C2/c NdNbO<sub>4</sub> (010) with a R-3m Bi<sub>2</sub>Te<sub>3</sub> (0001) overlayer by r2SCAN+rVV10 with HSE06 band edges (remark: 4f levels left out) -> valence band offset of Bi<sub>2</sub>Te<sub>3</sub> with respect to NdNbO<sub>4</sub> 2.54 eV, conduction band offset of Bi<sub>2</sub>Te<sub>3</sub> with respect to NdNbO<sub>4</sub> -2.38 eV
Zr<sub>4</sub>Ag [I4/mmm] by r2SCAN meta-GGA -> magnetic moment per atom 0.00 μ_B/atom
Fm-3m Au(110) on Cmc21 K2S3(100), fit 2 by r2SCAN+rVV10 -> shortest nearest-neighbour distance across the interface 2.40 Å, interface dipole barrier 0.695 eV
F-43m SiC (110)/P-3m1 CaMg<sub>2</sub>N<sub>2</sub> (0001) stack by r2SCAN+rVV10 -> work of interfacial separation 2.20 J m⁻², shortest nearest-neighbour distance across the interface 1.79 Å, interface dipole barrier 3.09 eV
Fm-3m ThP (100)/Pnma NiSi (001) stack, lattice match 4 by r2SCAN+rVV10 -> work of interfacial separation 1.99 J m⁻², shortest nearest-neighbour distance across the interface 2.34 Å, Φ(ThP) − Φ(NiSi) -1.72 eV
Fm-3m KI (100) with a P2/c InNbO<sub>4</sub> (010) overlayer by r2SCAN+rVV10 with HSE06 band edges -> valence band offset of InNbO<sub>4</sub> with respect to KI -0.832 eV, conduction band offset of InNbO<sub>4</sub> with respect to KI -0.675 eV
Pnma Sb<sub>2</sub>S<sub>3</sub> (100)/F-43m GaN (110) stack by r2SCAN+rVV10 -> work of interfacial separation 0.539 J m⁻², shortest nearest-neighbour distance across the interface 2.22 Å, interface dipole barrier -0.294 eV
Ir (111)/Zr-ended SrZrO<sub>3</sub> (010) (orthorhombic perovskite type) by r2SCAN+rVV10 with HSE06 band edges -> electron Schottky barrier 2.56 eV
In<sub>0.8125</sub>Ga<sub>0.1875</sub>As<sub>0.8125</sub>Sb<sub>0.1875</sub>/InAs heterojunction grown on InAs(001) by HSE06+SOC -> conduction band offset of InAs with respect to In<sub>0.8125</sub>Ga<sub>0.1875</sub>As<sub>0.8125</sub>Sb<sub>0.1875</sub> -0.0476 eV, valence band offset of In<sub>0.8125</sub>Ga<sub>0.1875</sub>As<sub>0.8125</sub>Sb<sub>0.1875</sub> with respect to InAs 0.170 eV, calculated energy gap of In<sub>0.8125</sub>Ga<sub>0.1875</sub>As<sub>0.8125</sub>Sb<sub>0.1875</sub> 0.178 eV, calculated energy gap of InAs 0.300 eV
C2/c Y<sub>2</sub>GeO<sub>5</sub> (110) with a P4<sub>2</sub>/nmc HfO<sub>2</sub> (001) overlayer by r2SCAN+rVV10 with HSE06 band edges -> valence band offset of HfO<sub>2</sub> with respect to Y<sub>2</sub>GeO<sub>5</sub> -0.658 eV, conduction band offset of HfO<sub>2</sub> with respect to Y<sub>2</sub>GeO<sub>5</sub> -0.215 eV
I4/mcm RbN<sub>3</sub> (001) with a C2/c Li<sub>3</sub>TaO<sub>4</sub> (001) overlayer by r2SCAN+rVV10 with HSE06 band edges -> valence band offset of Li<sub>3</sub>TaO<sub>4</sub> with respect to RbN<sub>3</sub> -1.05 eV, conduction band offset of Li<sub>3</sub>TaO<sub>4</sub> with respect to RbN<sub>3</sub> -0.454 eV
Cmcm ZrSi<sub>2</sub> (010) deposited on R-3m LaCuO<sub>2</sub> (01-12) by r2SCAN+rVV10 with HSE06 band edges (remark: this method failed a lab check: a barrier's change between two metals on one substrate) -> electron Schottky barrier 1.55 eV, hole Schottky barrier 2.27 eV
interface between Ir<sub>3</sub>Zr and a-SiO<sub>2</sub> by r2SCAN meta-GGA (remark: a learned potential made the glass) -> Φ<sub>m</sub>,eff 4.33 eV, vacuum WF of the gate electrode with the dielectric removed 3.85 eV, rigid work of separation 1.40 J m⁻²
Cmcm HfSi<sub>2</sub> (021)/Fddd TiSi<sub>2</sub> (010) stack, lattice match 3 by r2SCAN+rVV10 -> work of interfacial separation 2.53 J m⁻², shortest nearest-neighbour distance across the interface 2.34 Å, Φ(HfSi<sub>2</sub>) − Φ(TiSi<sub>2</sub>) 0.566 eV
β-Al0.75Ga1.25O3/β-Al0.25Ga1.75O3 on β-Al0.75Ga1.25O3(−201) by a dielectric-dependent hybrid+SOC (remark: this method failed a lab check: barrier for holes) -> valence band offset of β-Al<sub>0.75</sub>Ga<sub>1.25</sub>O<sub>3</sub> with respect to β-Al<sub>0.25</sub>Ga<sub>1.75</sub>O<sub>3</sub> -0.117 eV
F-43m NbRuSb (110)/F-43m GaSb (110) stack by r2SCAN+rVV10 -> work of interfacial separation 2.28 J m⁻², shortest nearest-neighbour distance across the interface 2.63 Å, interface dipole barrier 0.0914 eV